DFT results

GGA-PBEsol run on ordered Ga0.4Al0.6N (space group #44), tin substitutional on aluminum (site 2 of 2), 1 in 15 finished: substitutional energy = 4.93 eV
HSE run on Y4AsSe3 (space group #139), bismuth substitutional on yttrium (next to 2 As and 4 Se), 1 in 16 (remark: doubtful: it includes the strain energy of another functional's geometry) finished: substitutional energy = 4.36 eV
HSE run on Heusler MnCo2Si (space group Fm-3m), Rh substituting for Mn, 1 in 8 (remark: doubtful: it includes the strain energy of another functional's geometry) finished: substitutional energy = 0.13 eV
r2SCAN+SOC run on La4SnAsS2 (space group #10), phosphorus substitutional on arsenic, 1 in 4 (remark: doubtful: it includes the strain energy of another functional's geometry) finished: substitutional energy = 0.05 eV
HSE run on Ti2Pd5 (space group #2), zirconium substitutional on titanium, 1 in 8 finished: substitutional energy = -0.38 eV
GGA-PBEsol run on CsRbTe (space group #129), selenium substitutional on tellurium, 1 in 8 finished: substitutional energy = -0.13 eV
r²SCAN run on BeB2C2 (space group Pmmn), Al substituting for B (site 3 of 3), 1 in 16 finished: substitutional energy = 3.85 eV
r2SCAN+rVV10+SOC run on MgCd2Te3 (space group #9), silver substitutional on cadmium (site 2 of 2), 1 in 12 (remark: doubtful: it includes the strain energy of another functional's geometry) finished: substitutional energy = 1.56 eV